Relaxed structures from a DFT study of Si on Ga's site at the P core of the 90° Shockley partial in GaP (F-43m)

They can include metastable forms and reference structures, such as a clean host or a free molecule. Learned potentials proposed many of the starting structures, and made any amorphous part.

The defect in the dipole's cell (Ga287P288Si, charge -2, net moment 1 μB), relaxed in r2SCAN:
576
Lattice="18.8726 -18.9398 0.0166 21.1277 18.9398 -0.0294 0 0 15.4207" pbc="T T T"
P 19.641 -16.174 0.023
Ga 21.843 -15.373 0.021
P 15.067 -13.024 0.014
P 21.748 -13.009 0.013
Ga 17.299 -12.227 0.016
P 10.559 -9.874 0.021
P 17.278 -9.858 0.012
P 23.924 -9.829 0.003
Ga 19.51 -9.068 0.011
P 19.555 -6.703 0.011
P 26.168 -6.702 0.002
Ga 8.271 -5.879 0.016
Ga 15.104 -5.905 0.005
Ga 21.787 -5.905 0.009
Ga 28.389 -5.948 0.016
P 28.449 -3.581 0.004
P 8.184 -3.517 0.016
P 15.233 -3.542 0.002
P 21.921 -3.54 0.01
Ga 3.67 -2.751 0.018
Ga 17.504 -2.756 0.009
Ga 24.161 -2.742 0.003
P 17.836 -0.406 0.011
Ga 1.084 0.402 0.037
Ga 20.071 0.403 0.004
P 34.078 2.691 -0.005
P 20.325 2.761 0.001
P 13.805 2.89 -0.006
Ga 29.408 3.447 0.03
Ga 36.303 3.547 -0.003
Ga 15.996 3.612 0.001
Ga 22.564 3.566 -0.004
P 29.43 5.846 0.017
P 22.675 5.927 -0.003
P 16.068 5.953 -0.001
Ga 18.274 6.724 -0.004
Ga 24.915 6.712 -0.003
Ga 31.678 6.665 -0.002
P 11.666 9.068 -0.01
P 18.298 9.073 -0.007
P 24.954 9.078 -0.005
Ga 13.886 9.806 0
Ga 20.506 9.87 -0.008
Ga 27.192 9.868 -0.002
P 13.872 12.141 0.016
P 20.474 12.227 -0.013
P 27.169 12.237 -0.011
Ga 22.686 13.024 -0.012
P 22.586 15.382 -0.017
P 3.327 -0.396 0.081
Ga 7.6 0.396 0.052
Ga 30.679 -2.91 0.15
Ga 13.383 0.591 0.238
P 31.287 -0.588 0.597
Ga 11.161 0.589 1.299
P 33.329 -0.592 1.658
P 11.777 -3.432 1.792
P 10.547 2.835 1.828
P 18.422 -13.015 1.944
P 25.041 -12.97 1.917
Ga 13.898 -12.284 1.944
Ga 20.641 -12.22 1.94
P 13.903 -9.887 1.936
P 20.619 -9.856 1.936
P 27.219 -9.842 1.918
Ga 16.149 -9.081 1.941
Ga 22.835 -9.051 1.935
Ga 29.436 -9.108 1.933
P 29.435 -6.771 1.943
P 16.199 -6.703 1.944
P 22.88 -6.69 1.934
P 9.455 -6.638 1.939
Ga 18.449 -5.915 1.94
Ga 25.103 -5.9 1.932
Ga 11.714 -5.821 1.877
P 18.585 -3.548 1.945
P 25.222 -3.533 1.933
Ga 33.779 -2.918 1.897
Ga 14.127 -2.7 1.908
Ga 20.839 -2.744 1.935
P 21.167 -0.391 1.922
P 27.836 -0.39 1.899
Ga 23.446 0.408 1.888
Ga 37.764 0.396 1.917
P 4.074 2.769 1.929
P 17.034 2.762 1.928
P 23.682 2.766 1.91
Ga 32.841 3.365 1.933
Ga 25.954 3.533 1.908
Ga 6.24 3.621 1.895
Ga 19.247 3.56 1.93
Ga 12.709 3.676 1.9
P 32.776 5.791 1.92
P 19.355 5.92 1.925
P 26.042 5.908 1.914
P 12.76 6.003 1.923
Ga 14.977 6.72 1.928
Ga 21.575 6.72 1.925
Ga 28.299 6.684 1.935
Ga 8.367 6.758 1.877
P 14.987 9.059 1.934
P 21.613 9.082 1.922
P 28.331 9.072 1.923
Ga 17.191 9.844 1.921
Ga 23.839 9.877 1.922
P 17.159 12.191 1.914
P 23.817 12.242 1.919
Ga 19.353 13.002 1.914
Ga 26.046 13.046 1.922
P 19.253 15.357 1.904
Ga 21.439 16.17 1.906
P 21.126 18.53 1.914
P 16.311 -16.183 1.951
Ga 18.527 -15.377 1.951
Ga 9.442 -9.039 1.951
Ga 31.658 -6.091 1.982
P 4.836 -3.528 1.952
Ga 27.461 -2.782 1.954
Ga 7.067 -2.683 1.983
P 14.633 -0.383 1.98
Ga 4.465 0.412 1.991
Ga 16.829 0.397 1.956
P 30.435 2.582 2.018
P 31.644 -3.78 2.052
P 6.75 -0.325 2.106
Si 30.002 0.303 2.222
P 11.315 -0.349 3.525
P 12.815 -6.646 3.836
Ga 10.76 -2.644 3.771
P 24.476 -0.389 3.837
P 36.632 -0.432 3.783
Ga 34.3 0.277 3.845
P 13.737 2.767 3.815
P 7.281 2.894 3.842
Ga 15.945 3.547 3.85
Ga 36.253 3.508 3.843
Ga 22.579 3.561 3.845
Ga 9.476 3.666 3.772
P 22.689 5.928 3.846
P 9.465 6.005 3.796
Ga 24.93 6.718 3.845
Ga 11.669 6.757 3.847
P 24.975 9.093 3.844
Ga 20.494 9.858 3.85
Ga 27.218 9.9 3.85
P 20.461 12.216 3.845
P 27.224 12.29 3.844
Ga 16.057 12.963 3.844
Ga 22.672 13.014 3.843
P 22.563 15.372 3.837
Ga 18.136 16.159 3.825
P 19.648 -16.175 3.874
Ga 21.852 -15.371 3.874
P 15.046 -13.058 3.87
P 21.749 -13.01 3.866
Ga 17.281 -12.247 3.869
Ga 23.953 -12.207 3.859
P 10.556 -9.889 3.871
P 17.272 -9.877 3.864
P 23.925 -9.848 3.859
Ga 19.504 -9.078 3.863
Ga 26.136 -9.061 3.851
Ga 12.787 -9.045 3.857
P 19.557 -6.712 3.861
P 26.16 -6.71 3.86
Ga 28.377 -5.958 3.871
Ga 15.081 -5.882 3.869
Ga 21.786 -5.905 3.86
Ga 8.343 -5.777 3.873
P 28.447 -3.609 3.887
P 34.857 -3.636 3.852
P 15.182 -3.509 3.877
P 21.923 -3.544 3.857
P 8.366 -3.361 3.877
Ga 3.642 -2.762 3.868
Ga 30.637 -2.813 3.948
Ga 17.475 -2.742 3.866
Ga 24.159 -2.742 3.862
P 3.31 -0.403 3.869
P 17.823 -0.392 3.914
Ga 1.077 0.401 3.854
Ga 13.525 0.388 3.89
Ga 20.077 0.403 3.865
Ga 26.729 0.411 3.864
P 34.012 2.648 3.855
P 20.338 2.761 3.851
P 27.028 2.759 3.865
Ga 29.328 3.484 3.943
P 16.042 5.908 3.856
P 29.405 5.866 3.87
Ga 31.667 6.643 3.857
Ga 18.253 6.698 3.853
P 11.666 9.089 3.85
P 18.284 9.055 3.851
Ga 13.891 9.809 3.871
P 13.877 12.135 3.895
P 31.023 -0.496 4.009
Ga 7.737 0.588 4.103
Ga 9.952 0.584 5.168
Ga 37.729 0.374 5.735
P 10.52 2.831 5.683
Ga 12.721 3.585 5.749
Ga 8.37 6.749 5.737
P 21.133 18.538 5.75
P 16.289 -16.198 5.794
Ga 18.51 -15.391 5.797
P 18.413 -13.025 5.796
P 25.039 -12.971 5.797
Ga 13.893 -12.279 5.794
Ga 20.633 -12.229 5.793
P 13.904 -9.885 5.78
P 20.61 -9.864 5.791
P 27.223 -9.846 5.774
Ga 16.148 -9.086 5.788
Ga 22.827 -9.058 5.784
Ga 29.436 -9.092 5.79
Ga 9.441 -9.046 5.798
P 29.438 -6.759 5.798
P 16.202 -6.713 5.782
P 22.867 -6.698 5.788
P 9.453 -6.645 5.797
Ga 31.644 -6.009 5.824
Ga 18.448 -5.923 5.785
Ga 25.088 -5.908 5.787
Ga 11.709 -5.826 5.781
P 4.812 -3.554 5.786
P 18.583 -3.56 5.781
P 25.199 -3.549 5.793
P 11.764 -3.432 5.779
Ga 20.833 -2.754 5.78
Ga 27.422 -2.763 5.808
Ga 33.808 -2.821 5.797
Ga 7.028 -2.698 5.785
Ga 14.085 -2.68 5.825
P 33.382 -0.548 5.787
P 21.147 -0.401 5.779
P 27.741 -0.417 5.804
Ga 4.302 0.401 5.825
Ga 16.678 0.402 5.836
Ga 23.38 0.417 5.761
P 4.065 2.771 5.788
P 17.016 2.756 5.783
P 23.659 2.772 5.781
Ga 32.802 3.375 5.801
Ga 19.243 3.546 5.776
Ga 6.242 3.62 5.79
Ga 25.918 3.563 5.795
P 32.783 5.802 5.779
P 12.75 5.94 5.761
P 19.353 5.91 5.778
P 26.03 5.928 5.783
Ga 14.961 6.702 5.785
Ga 21.576 6.708 5.776
Ga 28.29 6.69 5.8
P 14.98 9.047 5.799
P 21.611 9.071 5.774
P 28.327 9.076 5.782
Ga 17.185 9.841 5.778
Ga 23.837 9.864 5.773
P 17.154 12.189 5.776
P 23.808 12.227 5.768
Ga 19.346 13.009 5.771
Ga 26.035 13.027 5.766
P 19.244 15.366 5.762
Ga 21.433 16.176 5.763
P 31.649 -3.691 5.862
P 6.491 -0.381 5.858
P 14.383 -0.326 5.945
P 30.456 2.659 5.858
Ga 30.039 0.294 5.976
P 9.802 -0.372 7.373
Ga 10.409 -2.667 7.618
Ga 34.48 0.288 7.648
Ga 9.492 3.637 7.626
P 19.637 -16.179 7.725
Ga 21.839 -15.377 7.726
P 15.052 -13.04 7.721
P 21.745 -13.013 7.72
Ga 17.284 -12.238 7.722
Ga 23.94 -12.185 7.712
P 10.554 -9.883 7.727
P 17.268 -9.868 7.72
P 23.918 -9.836 7.712
Ga 12.794 -9.069 7.709
Ga 19.5 -9.076 7.718
Ga 26.134 -9.063 7.701
P 12.841 -6.686 7.688
P 19.543 -6.711 7.718
P 26.156 -6.715 7.711
Ga 28.371 -5.958 7.721
Ga 8.271 -5.88 7.725
Ga 15.1 -5.909 7.712
Ga 21.772 -5.913 7.714
P 21.891 -3.552 7.716
P 28.44 -3.615 7.726
P 34.852 -3.649 7.728
P 8.184 -3.518 7.724
P 15.229 -3.546 7.708
Ga 3.666 -2.753 7.725
Ga 17.5 -2.76 7.712
Ga 24.12 -2.748 7.709
P 17.831 -0.41 7.712
P 24.39 -0.392 7.707
P 36.742 -0.427 7.692
Ga 1.069 0.396 7.733
Ga 20.063 0.402 7.698
Ga 26.625 0.406 7.671
P 27.021 2.75 7.72
P 34.041 2.657 7.703
P 7.333 2.781 7.696
P 20.324 2.758 7.71
P 13.809 2.89 7.704
Ga 36.256 3.527 7.694
Ga 16.001 3.61 7.711
Ga 22.563 3.561 7.713
P 22.677 5.923 7.709
P 29.4 5.869 7.738
P 9.461 5.979 7.659
P 16.071 5.951 7.713
Ga 11.671 6.728 7.684
Ga 18.277 6.724 7.707
Ga 24.917 6.712 7.716
Ga 31.662 6.651 7.706
P 11.668 9.066 7.69
P 18.298 9.074 7.706
P 24.954 9.077 7.707
Ga 13.876 9.836 7.722
Ga 20.506 9.87 7.702
Ga 27.193 9.862 7.713
P 13.852 12.177 7.747
P 20.471 12.227 7.697
P 27.17 12.233 7.701
Ga 16.052 12.961 7.709
Ga 22.683 13.023 7.696
P 22.581 15.381 7.689
Ga 18.131 16.155 7.697
Ga 30.643 -2.846 7.807
P 3.317 -0.398 7.783
Ga 7.599 0.395 7.76
Ga 29.336 3.48 7.774
Ga 13.388 0.59 7.946
P 31.008 -0.556 7.984
Ga 11.164 0.589 9.008
P 11.777 -3.432 9.501
P 33.351 -0.509 9.517
P 10.549 2.835 9.537
P 16.309 -16.182 9.644
P 18.42 -13.017 9.647
P 25.04 -12.974 9.625
Ga 20.637 -12.226 9.646
P 13.905 -9.88 9.644
P 20.609 -9.864 9.643
P 27.222 -9.847 9.623
Ga 16.148 -9.078 9.649
Ga 22.824 -9.065 9.643
Ga 29.445 -9.118 9.633
P 29.443 -6.788 9.635
P 22.856 -6.709 9.642
P 9.455 -6.638 9.648
Ga 18.442 -5.918 9.648
Ga 25.074 -5.929 9.636
Ga 11.714 -5.821 9.584
P 25.165 -3.571 9.633
Ga 20.815 -2.751 9.645
Ga 27.38 -2.803 9.63
Ga 33.77 -2.799 9.638
Ga 14.128 -2.701 9.617
P 27.617 -0.445 9.596
Ga 23.327 0.418 9.632
Ga 37.781 0.396 9.614
P 4.071 2.767 9.635
P 17.035 2.757 9.638
P 23.66 2.769 9.645
Ga 32.826 3.383 9.63
Ga 6.239 3.618 9.602
Ga 19.248 3.554 9.642
Ga 12.711 3.677 9.609
P 32.783 5.808 9.627
P 19.357 5.915 9.635
P 26.035 5.919 9.648
P 12.759 6.005 9.632
Ga 14.976 6.726 9.638
Ga 21.577 6.717 9.637
Ga 8.367 6.754 9.584
P 14.984 9.067 9.644
P 21.615 9.08 9.632
P 28.331 9.07 9.646
Ga 17.191 9.846 9.637
Ga 23.84 9.879 9.634
P 17.16 12.191 9.635
P 23.817 12.243 9.628
Ga 19.352 13.005 9.626
Ga 26.047 13.046 9.632
P 19.256 15.358 9.618
Ga 21.44 16.169 9.617
P 21.139 18.529 9.624
Ga 18.522 -15.379 9.651
Ga 13.898 -12.274 9.65
Ga 9.441 -9.038 9.658
P 16.194 -6.703 9.653
Ga 31.633 -5.989 9.706
P 18.568 -3.553 9.655
P 4.837 -3.528 9.659
Ga 7.067 -2.683 9.691
P 14.636 -0.384 9.69
P 21.088 -0.394 9.652
Ga 4.46 0.41 9.694
Ga 16.835 0.393 9.666
P 30.468 2.624 9.709
Ga 25.937 3.549 9.656
Ga 28.298 6.679 9.671
P 31.603 -3.653 9.778
P 6.747 -0.325 9.812
Ga 29.859 0.291 9.838
P 11.317 -0.349 11.234
Ga 34.437 0.358 11.402
P 12.816 -6.64 11.546
P 28.341 -3.754 11.542
Ga 10.762 -2.644 11.481
P 36.714 -0.413 11.53
Ga 26.593 0.382 11.494
P 34.065 2.717 11.547
P 13.736 2.767 11.526
Ga 36.293 3.544 11.539
Ga 9.476 3.667 11.482
P 9.465 6.006 11.506
P 22.571 15.373 11.546
Ga 18.147 16.17 11.54
P 19.644 -16.175 11.579
Ga 21.848 -15.376 11.582
P 15.069 -13.028 11.574
P 21.742 -13.018 11.574
Ga 17.298 -12.232 11.574
Ga 23.946 -12.222 11.567
P 10.558 -9.877 11.581
P 17.278 -9.866 11.573
P 23.909 -9.87 11.567
Ga 19.507 -9.076 11.572
Ga 26.119 -9.1 11.556
Ga 12.792 -9.036 11.564
P 26.123 -6.762 11.563
P 19.55 -6.712 11.572
Ga 28.344 -6.069 11.558
Ga 15.082 -5.879 11.58
Ga 21.775 -5.913 11.569
Ga 8.344 -5.776 11.582
P 21.895 -3.553 11.569
P 34.86 -3.614 11.558
P 15.181 -3.507 11.59
P 8.367 -3.36 11.587
Ga 3.647 -2.761 11.577
Ga 24.122 -2.759 11.56
Ga 17.472 -2.743 11.584
P 3.318 -0.401 11.579
P 17.808 -0.393 11.641
P 24.376 -0.402 11.562
Ga 1.089 0.403 11.562
Ga 13.527 0.387 11.601
Ga 20.055 0.405 11.608
P 27.058 2.719 11.582
P 20.329 2.762 11.573
P 7.28 2.894 11.552
Ga 29.403 3.434 11.638
Ga 15.945 3.543 11.559
Ga 22.567 3.567 11.57
P 29.423 5.839 11.607
P 16.042 5.903 11.561
P 22.685 5.933 11.566
Ga 18.254 6.693 11.562
Ga 24.925 6.73 11.567
Ga 31.676 6.659 11.555
Ga 11.671 6.758 11.558
P 18.288 9.048 11.559
P 11.667 9.092 11.561
P 24.973 9.102 11.561
Ga 13.886 9.829 11.574
Ga 20.496 9.857 11.558
Ga 27.219 9.904 11.566
P 13.871 12.164 11.592
P 20.467 12.215 11.552
P 27.225 12.293 11.557
Ga 16.058 12.979 11.558
Ga 22.676 13.015 11.553
Ga 30.471 -2.903 11.716
Ga 7.735 0.588 11.811
P 29.904 -0.601 12.217
Ga 9.952 0.583 12.876
P 27.861 -0.589 13.222
P 33.501 -0.454 13.372
P 10.518 2.832 13.393
Ga 8.371 6.746 13.45
P 16.307 -16.18 13.506
Ga 18.526 -15.381 13.51
P 18.42 -13.018 13.507
P 25.038 -12.972 13.509
Ga 13.944 -12.225 13.501
Ga 20.638 -12.228 13.505
P 20.609 -9.865 13.502
P 13.926 -9.848 13.491
P 27.223 -9.849 13.486
Ga 16.168 -9.064 13.5
Ga 22.823 -9.068 13.494
Ga 29.44 -9.1 13.507
Ga 9.442 -9.042 13.509
P 29.439 -6.764 13.509
P 16.211 -6.697 13.495
P 22.855 -6.712 13.497
P 9.454 -6.643 13.509
Ga 31.65 -6.024 13.537
Ga 18.457 -5.914 13.5
Ga 25.074 -5.945 13.492
Ga 11.71 -5.825 13.493
P 4.814 -3.55 13.497
P 18.589 -3.553 13.499
P 25.154 -3.592 13.492
P 11.764 -3.431 13.492
Ga 27.37 -2.891 13.455
Ga 20.838 -2.75 13.502
Ga 33.763 -2.82 13.468
Ga 7.03 -2.696 13.496
Ga 14.085 -2.68 13.539
P 21.155 -0.398 13.517
Ga 4.305 0.403 13.538
Ga 23.391 0.418 13.508
Ga 37.791 0.4 13.452
P 4.063 2.772 13.499
P 17.01 2.756 13.496
P 23.669 2.773 13.496
Ga 19.235 3.547 13.493
Ga 32.936 3.527 13.495
Ga 6.24 3.619 13.501
Ga 12.719 3.585 13.46
Ga 25.936 3.557 13.476
P 12.748 5.941 13.473
P 19.349 5.91 13.491
P 26.036 5.924 13.493
P 32.841 5.9 13.487
Ga 14.961 6.697 13.487
Ga 21.57 6.713 13.489
Ga 28.3 6.682 13.512
P 14.982 9.042 13.492
P 21.61 9.074 13.486
P 28.331 9.072 13.496
Ga 17.189 9.834 13.483
Ga 23.835 9.871 13.486
P 17.165 12.182 13.474
P 23.809 12.232 13.48
Ga 19.357 13.006 13.478
Ga 26.035 13.032 13.477
P 19.261 15.364 13.467
Ga 21.449 16.177 13.475
P 21.171 18.542 13.474
P 31.624 -3.684 13.58
P 6.493 -0.38 13.569
Ga 16.671 0.403 13.559
P 30.691 2.692 13.582
P 14.378 -0.326 13.661
Ga 31.334 0.391 13.786
P 9.801 -0.372 15.083
Ga 10.408 -2.667 15.329
Ga 34.541 0.339 15.297
Ga 26.902 0.398 15.305
Ga 9.49 3.637 15.338
Ga 23.944 -12.18 15.425
Ga 12.801 -9.062 15.424
Ga 26.141 -9.056 15.413
P 12.844 -6.68 15.402
P 34.862 -3.646 15.384
P 24.58 -0.396 15.368
P 36.763 -0.426 15.389
P 27.096 2.748 15.376
P 7.331 2.782 15.408
P 9.459 5.98 15.373
Ga 11.669 6.729 15.4
Ga 16.064 12.949 15.396
Ga 18.149 16.147 15.393
